GGA-PBEsol predicts that Rh$_{2}$NiAl (110) (space group Fm$\bar{3}$m) (4.2 Å slab) has a surface energy of 2.2 J/m².
r²SCAN+rVV10 predicts that MoNiCu$_{2}$ (110) (space group P4mm) (9.1 Å slab) has a surface energy of 2.7 J/m².
mBEEF predicts that the (110) surface of Pt2Ni3Al5 (space group P2/m) (10.9 Å film) (remark: doubtful: it includes the strain energy of another functional's geometry) has a surface energy of 2.0 J/m².
optB88-vdW gives CaLaRh$_{4}$In$_{2}$ (11$\bar{2}$0) (space group P$\bar{6}$m2) (6.8 Å slab) (remark: doubtful: it includes the strain energy of another functional's geometry) a surface energy of 1.3 J/m².
MACE-MPA-0 (machine-learned potential) gives BaAu$_{4}$As$_{2}$ (010) (space group C2/m) (13.2 Å slab) a surface energy of 0.5 J/m².
rev-vdW-DF2 gives Au$_{2}$Sb (11$\bar{2}$0) (space group P6$_{3}$/mmc) (4.2 Å slab) (remark: doubtful: it includes the strain energy of another functional's geometry) a surface energy of 0.7 J/m².
optB86b-vdW predicts that PtBi$_{2}$Se (11$\bar{2}$0) (space group R$\bar{3}$m) (7.9 Å slab) (remark: doubtful: it includes the strain energy of another functional's geometry) has a surface energy of 0.8 J/m².
GGA-PBEsol gives Y$_{2}$SiS (100) (space group I4$_{1}$/amd) (11.2 Å slab) a surface energy of 0.8 J/m².
HSEsol+SOC predicts that AgBi$_{2}$O$_{3}$F (010) (space group P2$_{1}$/m) (3.5 Å slab) (remark: doubtful: it includes the strain energy of another functional's geometry) has a surface energy of 0.2 J/m².
HSE12s gives TiW$_{3}$N$_{4}$ (100) (space group Imm2) (5.7 Å slab) (remark: doubtful: it includes the strain energy of another functional's geometry) a surface energy of 2.7 J/m².
r²SCAN gives the (010) surface of InAlBSb3 (space group Imm2) (4.2 Å film) a surface energy of 0.4 J/m².
PET-OMat-S (machine-learned potential) gives the (001) surface of ZrAuGa (space group Pnma) (11.8 Å film) a surface energy of 1.6 J/m².
PET-OMat-S (machine-learned potential) predicts that TaSn$_{2}$ (101) (space group I4/mcm) (10.8 Å slab) has a surface energy of 1.0 J/m².
optB88-vdW gives the (110) surface of IrPdCuGa (space group F-43m) (4.2 Å film) (remark: doubtful: it includes the strain energy of another functional's geometry) a surface energy of 1.6 J/m².
GGA-PBEsol predicts that La$_{2}$NiSn$_{4}$ (110) (space group Amm2) (4.8 Å slab) has a surface energy of 1.0 J/m².
r²SCAN+D3(BJ) predicts that Sc$_{4}$GaC$_{2}$Bi (11$\bar{2}$0) (space group P$\bar{6}$m2) (6.7 Å slab) has a surface energy of 1.6 J/m².
GGA-PBEsol predicts that KNaZnO$_{2}$ (001) (space group C2/c) (8.9 Å slab) has a surface energy of 0.5 J/m².
PET-OMAD-S (machine-learned potential) predicts that TiPdZnAl (110) (space group F$\bar{4}$3m) (8.7 Å slab) has a surface energy of 1.5 J/m².
GGA-PBEsol gives Cs$_{2}$SrSn$_{2}$Se$_{4}$ (010) (space group C2/m) (4.2 Å slab) (remark: doubtful: the cells may differ in a second way, such as a distortion that only some of them made, so their differences needn't come from the stated change) a surface energy of 0.3 J/m².
r²SCAN predicts that ordered Hf$_{0.5}$Ti$_{1.5}$BiP (11$\bar{2}$0) (space group P3m1) (3.7 Å slab) has a surface energy of 1.0 J/m².
r²SCAN+rVV10 predicts that HfCoSi (100) (space group I4/mmm) (7.4 Å slab) has a surface energy of 2.9 J/m².
HSE06 gives the (100) surface of Pt8Sn (space group I4/mmm) (8.4 Å film) (remark: doubtful: it includes the strain energy of another functional's geometry) a surface energy of 2.0 J/m².
HSE06 predicts that Pt$_{2}$CuIn$_{4}$ (11$\bar{2}$0) (space group R$\bar{3}$m) (6.4 Å slab) (remark: doubtful: it includes the strain energy of another functional's geometry) has a surface energy of 0.9 J/m².
AM05 gives Hf$_{2}$CN (110) (space group P4/nmm) (4.6 Å slab) (remark: doubtful: it includes the strain energy of another functional's geometry) a surface energy of 2.0 J/m².